alpha-quartz germanium dioxide, Sr_{Ge} center / DFT-HSE06 (remark: this charge state isn't settled) / Sr–O nearest-neighbour bond length for charge -2: 2.30 angstrom / strontium displacement from the lattice site in the -2 charge state: 0.28 angstrom
aqueous-phase Si–N bond breaking by H₃PO₄ in silicon nitride modeled by the Si(NH₂)₂(OH)-NHSiH₃ cluster, no further explicit waters, etchant at 1 mol/L, associative path / ωB97M-V/C-PCM//B3LYP-D4 (remark: this method missed its lab check; the vibrations don't confirm a saddle) / G_rel of the 2nd TS (H transfer, 25 °C, reference: reactants at infinite separation): -33.1 kJ mol⁻¹
RhAl (rhodium aluminide) in Pm3̄m, bromine trapped by the aluminum vacancy, Br adjacent to 8 Rh and 6 Al, including the cost of creating the Al vacancy, relative to gas-phase Br₂ and pure aluminum / RPBE on rescaled r2SCAN geometries (remark: not checked against measurements) / solution energy without ZPE correction: 5.28 eV / heat of solution with the ZPE correction calculated in r2SCAN: 5.30 eV
bare rutile TiO₂(110), ordered monolayer of the carboxylic acid C19H38O2 (R-COOH → RCOO* + H*, R = octadecyl, H* on a surface anion), 3.49 molecules/nm², 2 per cell / r2SCAN+rVV10 on rev-vdW-DF2 geometries (remark: not checked against measurements; sensitive to the slab's thickness) / ΔE_rxn per molecule (vs uncoated surface + gas, negative if favourable): -3.22 eV
a free-standing (001) film of 6 cation layers cut from monoclinic (P21/c) Hf0.5Zr0.5O2, Hf and Zr in alternate planes, 2×1 cell, bare, doped with 1 La for Hf and 1 interstitial H per 53 Å² cell, dopants in the outermost cation layer at the face with the lower vacuum level before doping / PBEsol on r2SCAN+rVV10 geometries (remark: the same calculation in r2SCAN+rVV10 missed its lab check) / segregation energy relative to the film center (negative if favorable): -2.530 eV per La
amorphous In-Ga oxide (In:Ga = 2:1), O atom (bonded to 3 In and 1 Ga; 2.76 Å from the defect) at an O vacancy (charge 0; the missing O was bonded to 1 In and 2 Ga; nearest metals Ga at 1.7 Å, Ga at 2.0 Å, In at 2.4 Å, In at 2.9 Å and Ga at 3.7 Å) / LAK on r2SCAN geometries (remark: such values missed their lab check; a learned potential made the glass; it may ionize in a larger cell) / ¹⁷O QCC (C_Q): -2.54 MHz
monoclinic hafnium oxide in P2₁/c, Al_{Hf}-Al_{Hf} complex, lowest-energy structure taken separately for each charge / DFT-HSE06 (remark: not checked against measurements) / P_min (q = 0), lowest principal value of the elastic dipole tensor Pij (P > 0 for expansion): -28.7 eV / P2 (q = 0), elastic dipole tensor eigenvalue with P1 ≤ P2 ≤ P3 (positive for expansion): -11.8 eV / maximum eigenvalue of the elastic dipole tensor Pij for q = 0 (positive = expansive): -0.4 eV
HCN* → CN* + H* on Al/Cu-terminated η2-CuAl(001) (axes b < c < a) / rev-vdW-DF2 (remark: this method missed its lab check) / reaction barrier measured from the adsorbed reactant: 0.67 eV / ETS relative to the gas-phase reactant: -0.72 eV
uncovered AlN(101̄0), band of the Al-N stretch of N bonded to Al and two C (mixed with the symmetric N-C stretch of CH3 bonded to N; one mode per cell) at the reacting site after the step SiMe3(NMe2) → SiMe3* + NMe2*, 0.9 nm² per periodic cell / r2SCAN+rVV10 (remark: not checked against measurements; the product may have lower forms) / IR intensity per cell with the field normal to the surface: 3.6 km/mol
adsorbed Al(CH₃O)I₂ on the Al-terminated ZrAl₃(110) slab in the D0₂₃ structure / r2SCAN+rVV10//rev-vdW-DF2 (remark: the same calculation in rev-vdW-DF2 missed its lab check) / ΔE_ads (negative for stable adsorption): -3.20 eV / E_f [Al(s)/CH₄(g)/H₂O(g)/HI(g)/H₂(g) references]: -4.61 eV
wurtzite gallium nitride in P6₃mc, Mn_{Ga}-Sn_{Ga} complex, charge 0, spin 5/2, about C1 symmetry, nucleus: Mn with 4 N at 2.05 to 2.09 Å, part of the defect and with the most spin / r2SCAN on HSE06 geometries / atomic spin population (Voronoi partitioning): 4.468 electrons
Cl-terminated Si(100)-(2×1) (one Cl per dimer atom), recoil ejection of Si from the surface, outward normal kick, Si site with 4 Si-Si bonds to the surface, 3.15 Å down from the uppermost atom, 1.18 nm² surface cell at 0 K / r2SCAN molecular dynamics (remark: this method missed its lab check on differences between elements' cohesive energies; it passes close to another atom) / minimum recoil energy for ejection: 13.1 eV / threshold recoil energy divided by the unrelaxed removal energy: 1.47
Si2N2O in Cmc21, N on O's site next to O on N's site, charge +1, spin 1/2, about C1 symmetry, nucleus: N with 3 Si at 1.70 to 1.74 Å, 2.68 Å from the atom with the most spin / DFT-HSE06 / smallest-magnitude principal value of the ¹⁴N hyperfine tensor: 4.95 MHz / ¹⁴N principal hyperfine coupling constant (middle by magnitude): 5.04 MHz / principal ¹⁴N hyperfine coupling constant of largest magnitude: 14.3 MHz / core contribution to A_iso(¹⁴N): -2.86 MHz
single Ti adatom on free-standing pristine monolayer 1H-WSe₂ under 2% biaxial tensile strain, at its adsorption site / r2SCAN+rVV10 (remark: this method missed its lab check) / distance from the sheet's mid-plane: 3.16 angstrom
amorphous Nb₂O₅ network, reaction Nb-O + NH3 → Nb-NH2 + H-O of one molecule with one Nb-O bond, one bond selected for low ETS, r = 1.84 Å, CN(attacked Nb) = 5 O, CN(leaving O) = 2 Nb, θ(Nb–O–Nb) = 132° / PBE0-D3(BJ) on r2SCAN+rVV10 geometries (remark: the same calculation in r2SCAN+rVV10 missed its lab check on reaction energies; a learned potential made the glass; other bonds change too; the search is unsure in glasses with a metal) / overall reaction energy from the free gas molecule and guest-free glass to the product (negative if downhill): -1.17 eV
elementary reaction Si₂Cl₆* → SiCl₂SiCl₃* + Cl* on the Si-terminated (111) surface of C54-phase TiSi₂ at a preadsorbed Br coverage of 8.8 nm⁻², slab cell with a surface area of 1.36 nm² / harmonic transition-state theory on rev-vdW-DF2 (remark: this method missed its lab check on clean surfaces' barriers; the surface itself rearranges; the layer rearranges into a lower form than its reference; the layer has a lower arrangement that the search missed; the barrier may be too high, as the path starts above the reactants' lowest state; counts from the reactant's rearranged layer; the top may be too high, as its layer is in a higher form than the reactant's; the search may have missed a lower arrangement of the layer; may include a further rebuilding of the surface; the layer is metastable; the barrier may be too low, as DFT didn't follow the whole path; may be too fast, as any rise to the separated fragments isn't counted) / log10 of the forward rate constant in s⁻¹ at 200 °C: -18.8 / log10 of the forward rate constant in s⁻¹ at 300 °C: -13.2 / log10 of the forward rate constant in s⁻¹ at 400 °C: -9.3
amorphous Al₂O₃ sandwiched between W(110) electrodes with 6.2 additional O atoms/nm², Al atom (bonded to 5 O at 1.81 to 1.94 Å; 2.3 Å from the defect's centre; 3.4 Å into the amorphous Al2O3 from the electrode's outer plane) at an O vacancy (3.8 Å into the amorphous Al2O3 from the electrode's outer plane) in a stack / LAK ΔSCF on r2SCAN geometries (remark: atoms' shifts narrowly missed their lab check; one small model of the interface; the stack has a lower, rebuilt form; includes a wider rearrangement of the stack; a lower structure may be missing; a final state screened by an electron from the metal, up to 1 eV under the poorly screened one; the shift's zero is unsure by a few tenths of an eV; the frozen core made Al's shifts 12% off in test molecules) / Al 2p core-level shift relative to the mean binding energy 3 to 5.5 Å from the metal in defect-free amorphous Al₂O₃: 0.55 eV
c-indium oxide, N_{O}-W_{In} complex, lowest-energy structure taken separately for each charge / DFT-r2SCAN (remark: the pair may not be bound; one charge would lose its carrier to a band; not checked against measurements) / (+4/+2) thermodynamic transition level above the valence band edge: -0.26 eV / d(ET − EV)/dp, +4/+2 level: -32 meV/GPa / ∂(E_CBM − ε(+4/+2))/∂P: 66 meV/GPa
BN in F-43m, Mg on B's site next to Mg on B's site, charge -1, spin 1/2, about C2v symmetry, nucleus: B with 4 N at 1.51 to 1.58 Å, 2.95 Å from the atom with the most spin, mean of 4 alike / DFT-HSE06 (remark: in a test radical the isotropic part was over 25% off the all-electron value) / smallest-magnitude principal value of the ¹¹B hyperfine tensor: -2.94 MHz / middle ¹¹B hyperfine tensor eigenvalue (ordered by magnitude): -4.32 MHz / ¹¹B principal hyperfine component Azz (largest in magnitude): -5.30 MHz / core-polarization contribution to the ¹¹B isotropic hyperfine coupling constant: 0.46 MHz
O interstitial near the o-Hf₀.₅Zr₀.₅O₂(100)/a-SiO₂ interface, on the amorphous SiO₂ side of interface 2 at 0.5 Å, 1 O + 1 Zr neighbours in the 0 state and 1 Hf + 1 Si + 1 Zr in the -2 state / DFT-r2SCAN (remark: one site in one model; the defect moves or rebonds away from this site; the same calculation in HSE06 missed its lab check) / U_eff (q = -1): 0.05 eV
Ir(acac)3* → Ir(CH₃C(O)CC(CH₃)O)(acac)2* + H* on CH₃-modified Ir(111) (CH₃ coverage 3.7 nm⁻²), 1.61 nm² cell, acac: acetylacetonate / RPBE//rev-vdW-DF2 (remark: the reactant is unbound in this method, so this means little) / reaction barrier measured from the adsorbed reactant: 0.55 eV
(101) face of alpha-cristobalite SiO₂ carrying 4.9 hydroxyls per square nanometre as single silanols, C atom (in a molecule with no bond to the surface; bonded to 3 C and Ir) of intact adsorbed (1,5-cyclooctadiene)(ethylcyclopentadienyl)iridium, surface coverage 0.61 nm⁻² / PBEsol ΔSCF on r2SCAN+rVV10 geometries (remark: not checked against measurements) / core-level C 1s binding-energy shift (relative to C bonded to 3 C and Ir in gaseous Ir(EtCp)(cod)): 0.19 eV
RuSi (ruthenium monosilicide) in Pm3̄m, Cr_{Si} center, chemical potentials bounded by the elemental phases or spontaneous vacancy formation, competing compounds not considered / PBEsol on r2SCAN geometries (remark: not checked against measurements) / defect formation energy of dissolved Cr, Ru-rich chemical potentials, bulk Cr reference: 0.34 eV / defect formation energy of dissolved Cr, Si-rich chemical potentials, bulk Cr reference: 1.26 eV
amorphous In-Ga-Zn oxide (In:Ga:Zn = 2:1:2), Zn atom (neighbours O at 1.92, 1.96 and 1.97 Å; H at 1.87 Å; nearest metal In at 2.96 Å; 1.87 Å from the defect) at an O vacancy holding one H (charge +1; as H on metal; the missing O was bonded to 2 In and 1 Zn; nearest metals In at 2.0 Å, Zn at 2.1 Å, In at 2.1 Å, Zn at 2.9 Å and Ga at 3.6 Å) / r2SCAN ΔSCF (remark: not checked against measurements; a learned potential made the glass; without the cell's charged background, about 0.2 eV higher per unit of positive charge) / Zn 2p BE shift vs. mean Zn BE of the defect-free film: 0.68 eV
dissociation step *Al(CH₃)₃F → *Al(CH₃)₂F + *CH₃ on the (110) facet of RuAl terminated by both Al and Ru / harmonic transition-state theory on optB88-vdW//rev-vdW-DF2 (remark: the same calculation in rev-vdW-DF2 missed its lab check on barriers) / log10 of the reverse rate coefficient in s⁻¹ per surface site at 300 °C, for unit coverages of the reacting species: 4.3
1T-hafnium disulfide in P3̄m1, Br_{S} center / DFT-HSE06 (remark: a less sure level; may be too deep; this method missed its lab check) / (+1/0) thermodynamic transition level above the valence band edge: 1.72 eV / donor ionization energy (+1/0): 0.14 eV
clean (112̄0) face of InN, reaction SiH4(g) → SiH3* + H* (dissociative adsorption; SiH3 goes to the N atom and H to the In atom) at two bonded surface atoms (bare In and bare N), in-plane supercell area 1.40 nm² / r2SCAN+rVV10 / product-state bond length of the newly formed Si–N bond: 1.71 angstrom / product-state bond length of the newly formed H–In bond: 1.72 angstrom
pristine Rh(111), band of the antisymmetric deformation of CH3 bonded to C (mixed with the scissor of CH2 bonded to C and Rh; the lower in wavenumber of 2 such; one mode per cell) at the reacting site after the step ZnEt2 → ZnEt* + Et*, 1.0 nm² per periodic cell / r2SCAN+rVV10 (remark: such values missed their lab check in r2SCAN+rVV10; the product may have lower forms) / harmonic frequency ω: 1412 cm⁻¹ / harmonic wavenumber after deuteration (H → D): 1016 cm⁻¹
freestanding ZrO₂ membrane with (001) faces and 6 cation layers, derived from the monoclinic P21/c polymorph, (2×1) surface supercell, unpassivated, 1 Ca_Zr + 1 V_O per 54 Å², dopants in the central layers / PBEsol on r2SCAN+rVV10 geometries (remark: not checked against measurements; the doped film is only metastable) / solution energy per Ca, taking up rock-salt CaO and giving off monoclinic ZrO₂: 0.985 eV per Ca / size of the change in the vacuum-level discontinuity caused by doping: 0.41 eV
TiAl₃ (titanium trialuminide) in I4/mmm, Iᵢ diffusion, ground state I_Al with the Al atom pushed out, fast axis, weakly anisotropic, p(I2) = 1 bar, infinite dilution, compound formation suppressed / RPBE + harmonic transition-state theory on rescaled r2SCAN geometries and vibrations (remark: not checked against measurements; the lowest interstitial has a host atom off its site, which may take a high barrier to reach; a lower, broken-up form of the interstitial isn't counted; the small cell strains the saddle, raising its energy; one saddle of the network is mostly a move of host atoms, with an assumed prefactor; a lower path may have been missed; reaching this path from the most stable site may cost more) / base-10 logarithm of the permeability in atoms per meter per second at 100 °C: -81.6 / base-10 logarithm of the permeability in atoms per meter per second at 400 °C: -37.6 / base-10 logarithm of the permeability in atoms per meter per second at 800 °C: -17.1
intermediate in the aqueous cleavage of the Si-Si bond of SiH(OSiH3)2-SiH3 (a cluster model of silicon's native oxide) by HF with H3O⁺, 3 further explicit waters, etchant at 1 mol/L, its parts already together, associative path; at this point: adduct / B3LYP-D4/C-PCM / Si–Si distance to the leaving group: 2.348 angstrom / interatomic distance between Si and F in the new bond: 1.901 angstrom / angle θ between the newly formed bond and the bond to the leaving group (LG): 84 °
the gas-phase dissociative ionization e⁻ + Mo(CO)4(py) → Mo(CO)3(py) + CO⁺ + 2 e⁻, py: pyridine / B2GP-PLYP-D3(BJ)//ωB97X-D3(BJ) (remark: not checked against measurements) / 0 K thermochemical limit for the reaction: 15.63 eV